Simulation summary

formula, space group, case, theory, result
tetragonal Pt2Ag4Zn, #139, -, "r2SCAN, from the Fermi surface", average unscreened plasma frequency 7.63 eV
(201) tetragonal cesium lead trifluoride surface, #99, -, r2SCAN+rVV10, surface energy σ 0.26 J m-2
tetragonal Cs2PbGe, #112, -, r²SCAN, maximum directional lattice thermal conductivity at 300 K from the Boltzmann transport equation with r2SCAN 0.20 W/(m·K)
(10-14) rhombohedral CaLa2Si2S2 surface, #166, -, r²SCAN, surface energy σ 0.71 J m-2
triclinic BaLa2Th(BO3)4, #2, -, r²SCAN, V/N 12.8 A^3/atom
LiMgTaO3, Imm2, -, r2SCAN+rVV10, V/N 9.4 A^3/atom
trigonal CaZn2Ga2Ge2, #164, -, PBEsol, magnetic moment per atom 0.00 μB per atom
InGeS, P-3m1, -, "the study of doping limits (r2SCAN+rVV10, against HSE06's band edges)", p-type doping limit relative to the valence band maximum -0.36 eV; n-type dopability limit below the conduction-band minimum (CBM) -0.58 eV
orthorhombic ScTi2N3, #71, "double counting: following, bands: r2scan, kelvin: 600, wavelength: 633", r2SCAN+DMFT at 600 K with no U on the anions, "paramagnetic gap from the DMFT optics calculation 0.0 eV; DMFT reflectance at 633 nm 64 %; α_DMFT(λ = 633 nm) 37.6 per μm; DMFT optical conductivity integrated up to 0.5 eV, normalized to the band-structure value 95 %; α_sol (flat metal surface, DMFT) 37 %; visible light transmittance of a 10 nm film (DMFT) 79 %"
tetragonal In2TeS4, #87, -, r2SCAN+rVV10, magnetic moment per atom 0.00 μB per atom
monoclinic Na2Ni2Co3AlO12, #12, "double counting: fixed, bands: r2scan, kelvin: 600", r2SCAN+DMFT at 600 K with a fixed double counting, sensitivity of the electrical resistivity to a factor-of-ten decrease in the assumed scattering rate 49 %
monoclinic Ra3TeO6, #14, -, r²SCAN, V/N 17.8 A^3/atom